Computed values

bimolecular gas-phase addition step SiH₄ + MoO₂I₂ → MoH(O)(SiH₃O)I₂
functional: transition-state theory with Eckart tunneling on PBE0-D3(BJ)//ωB97X-D3(BJ)
remark: not checked against measurements; may be far slower at low pressure
log10 of the high-pressure-limit rate constant (cm³ molecule⁻¹ s⁻¹) at 100 °C: -23.9
log10 of the high-pressure-limit rate constant (cm³ molecule⁻¹ s⁻¹) at 200 °C: -21.7
log10 of the high-pressure-limit rate constant (cm³ molecule⁻¹ s⁻¹) at 300 °C: -20.2
log10 of the high-pressure-limit rate constant (cm³ molecule⁻¹ s⁻¹) at 400 °C: -19.2

reaction of RhH(CO)₄ with SiH₄ to form Rh(SiH₃)(CO)₄ and H₂ in the gas phase
functional: transition-state theory with Eckart tunneling on CCSD(T)//ωB97X-D3(BJ)
remark: not checked against measurements; its basis overbinds saddles with such heavy atoms, so the barrier is probably too low
log10 of the high-pressure-limit rate constant (cm³ molecule⁻¹ s⁻¹) at 100 °C: -43.8
log10 of the high-pressure-limit rate constant (cm³ molecule⁻¹ s⁻¹) at 200 °C: -37.4
log10 of the high-pressure-limit rate constant (cm³ molecule⁻¹ s⁻¹) at 300 °C: -33.1
log10 of the high-pressure-limit rate constant (cm³ molecule⁻¹ s⁻¹) at 400 °C: -30.1

the gas-phase reaction SiCl(CH3)3 + C6H5OH → Si(CH3)3(OC6H5) + HCl, second reactant: a molecular model of a phenolic hydroxyl; surface modeled: an oxidised carbon mask, or a resist
functional: transition-state theory with Eckart tunneling on PW6B95-D3(BJ)//ωB97X-D3(BJ)
remark: not checked against measurements
log10 of the high-pressure-limit rate constant (cm³ molecule⁻¹ s⁻¹) at 100 °C: -31.2
log10 of the high-pressure-limit rate constant (cm³ molecule⁻¹ s⁻¹) at 200 °C: -28.0
log10 of the high-pressure-limit rate constant (cm³ molecule⁻¹ s⁻¹) at 300 °C: -25.8
log10 of the high-pressure-limit rate constant (cm³ molecule⁻¹ s⁻¹) at 400 °C: -24.3

MoI₄ + NH₃ → MoH(NH₂)I₄ (gas phase, oxidative addition)
functional: transition-state theory with Eckart tunneling on CCSD(T)//ωB97X-D3(BJ)
remark: the same calculation in ωB97M-V missed its lab check on rates; needs a change of spin, so may be far slower; may be far slower at low pressure; its basis overbinds saddles with such heavy atoms, so the barrier is probably too low
base-10 logarithm of the bimolecular rate constant in cm³ molecule⁻¹ s⁻¹ for the singlet path at 100 °C in the high-pressure limit: -32.8
base-10 logarithm of the bimolecular rate constant in cm³ molecule⁻¹ s⁻¹ for the singlet path at 200 °C in the high-pressure limit: -28.7
base-10 logarithm of the bimolecular rate constant in cm³ molecule⁻¹ s⁻¹ for the singlet path at 300 °C in the high-pressure limit: -26.0
base-10 logarithm of the bimolecular rate constant in cm³ molecule⁻¹ s⁻¹ for the singlet path at 400 °C in the high-pressure limit: -24.0

Ru(CO)₃ + CH₃OH → RuH(CH₃O)(CO)₃ (gas phase, oxidative addition)
functional: transition-state theory with Eckart tunneling on ωB97M-V//ωB97X-D3(BJ)
remark: this method missed its lab check on rates; overstated, as the saddle lies below the reactants; may be far slower at low pressure
log10 of the high-pressure-limit rate constant (cm³ molecule⁻¹ s⁻¹) at 100 °C: -13.3
log10 of the high-pressure-limit rate constant (cm³ molecule⁻¹ s⁻¹) at 200 °C: -13.5
log10 of the high-pressure-limit rate constant (cm³ molecule⁻¹ s⁻¹) at 300 °C: -13.7
log10 of the high-pressure-limit rate constant (cm³ molecule⁻¹ s⁻¹) at 400 °C: -13.7

gas-phase reaction Hf(CH3)2Cp2 + cyclo[OSiH2OSiH2OSiH2] → Hf(OSiH2OSiH2OSiH2(cyclo[CHCHCHCHCH]))(CH3)2Cp, second reactant: a molecular model of a siloxane ring of three Si; surface modeled: silica
functional: transition-state theory with Eckart tunneling on PBE0-D3(BJ)//ωB97X-D3(BJ)
remark: not checked against measurements; another of the model's groups binds in the highest saddle, which may lie too low
log10 of the high-pressure-limit rate constant (cm³ molecule⁻¹ s⁻¹) at 100 °C: -37.6
log10 of the high-pressure-limit rate constant (cm³ molecule⁻¹ s⁻¹) at 200 °C: -33.0
log10 of the high-pressure-limit rate constant (cm³ molecule⁻¹ s⁻¹) at 300 °C: -29.9
log10 of the high-pressure-limit rate constant (cm³ molecule⁻¹ s⁻¹) at 400 °C: -27.8

the gas-phase ligand exchange Ru(CH3)Cp(CO)2 + AlH3 → RuH(CH3)(CO)2 + AlH2Cp
functional: transition-state theory with Eckart tunneling on ωB97M-V//ωB97X-D3(BJ)
remark: not checked against measurements; in ωB97M-V at 300 °C it's limited by the products' separation, so only an upper bound
log10 of the high-pressure-limit rate constant (cm³ molecule⁻¹ s⁻¹) at 100 °C: -26.7
log10 of the high-pressure-limit rate constant (cm³ molecule⁻¹ s⁻¹) at 200 °C: -22.3
log10 of the high-pressure-limit rate constant (cm³ molecule⁻¹ s⁻¹) at 300 °C: -19.5
log10 of the high-pressure-limit rate constant (cm³ molecule⁻¹ s⁻¹) at 400 °C: -17.8

gas-phase silylation Ru(acac)2(CO)2 + Si2H6 → Ru(SiH3)(acac)(CO)2 + SiH3OC(CH3)(CHC(CH3)(O)), acac: acetylacetonate
functional: transition-state theory with Eckart tunneling on PW6B95-D3(BJ)//ωB97X-D3(BJ)
remark: not checked against measurements; part of the path wasn't followed, so the barrier may be higher; a far lower saddle may exist
log10 of the high-pressure-limit rate constant (cm³ molecule⁻¹ s⁻¹) at 100 °C: -33.5
log10 of the high-pressure-limit rate constant (cm³ molecule⁻¹ s⁻¹) at 200 °C: -29.6
log10 of the high-pressure-limit rate constant (cm³ molecule⁻¹ s⁻¹) at 300 °C: -27.1
log10 of the high-pressure-limit rate constant (cm³ molecule⁻¹ s⁻¹) at 400 °C: -25.3

gas-phase reaction HCl + cyclo[OSiH2OSiH2OSiH2OSiH2] → HOSiH2OSiH2OSiH2OSiH2Cl, second reactant: a molecular model of a siloxane ring of four Si; surface modeled: silica
functional: transition-state theory with Eckart tunneling on CCSD(T)//ωB97X-D3(BJ)
remark: not checked against measurements; part of the path wasn't followed, so the barrier may be higher
log10 of the high-pressure-limit rate constant (cm³ molecule⁻¹ s⁻¹) at 100 °C: -26.5
log10 of the high-pressure-limit rate constant (cm³ molecule⁻¹ s⁻¹) at 200 °C: -23.6
log10 of the high-pressure-limit rate constant (cm³ molecule⁻¹ s⁻¹) at 300 °C: -21.8
log10 of the high-pressure-limit rate constant (cm³ molecule⁻¹ s⁻¹) at 400 °C: -20.4

homogeneous gas reaction in which Co(CH₂CHCH₂)(CO)₃ and Zn(C₂H₅)₂ swap ligands to yield Co(C₂H₅)(CO)₃ and Zn(CH₂CHCH₂)(C₂H₅)
functional: transition-state theory with Eckart tunneling on PW6B95-D3(BJ)//ωB97X-D3(BJ)
remark: not checked against measurements
log10 of the high-pressure-limit rate constant (cm³ molecule⁻¹ s⁻¹) at 100 °C: -23.5
log10 of the high-pressure-limit rate constant (cm³ molecule⁻¹ s⁻¹) at 200 °C: -21.9
log10 of the high-pressure-limit rate constant (cm³ molecule⁻¹ s⁻¹) at 300 °C: -20.9
log10 of the high-pressure-limit rate constant (cm³ molecule⁻¹ s⁻¹) at 400 °C: -20.2

homogeneous gas reaction in which RuCl₂(CO)₃ and AlH₃ swap ligands to yield RuHCl(CO)₃ and AlH₂Cl
functional: transition-state theory with Eckart tunneling on ωB97M-V//ωB97X-D3(BJ)
remark: not checked against measurements; in ωB97M-V at 300 °C it's limited by collisions, so only an upper bound; overstated, as the saddle lies below the reactants; the pair may be trapped as a complex
log10 of the high-pressure-limit rate constant (cm³ molecule⁻¹ s⁻¹) at 100 °C: -9.4
log10 of the high-pressure-limit rate constant (cm³ molecule⁻¹ s⁻¹) at 200 °C: -9.3
log10 of the high-pressure-limit rate constant (cm³ molecule⁻¹ s⁻¹) at 300 °C: -9.3
log10 of the high-pressure-limit rate constant (cm³ molecule⁻¹ s⁻¹) at 400 °C: -9.2

gas-phase formation of Zr(NH₂NH)Cl₃ and HCl from ZrCl₄ and N₂H₄ by protonolysis
functional: transition-state theory with Eckart tunneling on ωB97M-V//ωB97X-D3(BJ)
remark: this method missed its lab check on rates
log10 of the high-pressure-limit rate constant (cm³ molecule⁻¹ s⁻¹) at 100 °C: -15.4
log10 of the high-pressure-limit rate constant (cm³ molecule⁻¹ s⁻¹) at 200 °C: -14.9
log10 of the high-pressure-limit rate constant (cm³ molecule⁻¹ s⁻¹) at 300 °C: -14.6
log10 of the high-pressure-limit rate constant (cm³ molecule⁻¹ s⁻¹) at 400 °C: -14.3